Computed values

compound & space group & theory & remark & mixing energy relative to In$_{4}$SbTe$_{3}$ and Al$_{4}$SbTe$_{3}$ in the I4/mmm structure [meV per atom] \\
\hline
orthorhombic Al$_{2}$In$_{2}$SbTe$_{3}$ & Imm2 & DFT-PBEsol & doubtful: the cell and its end members may not have kept one structure & 16.47 \\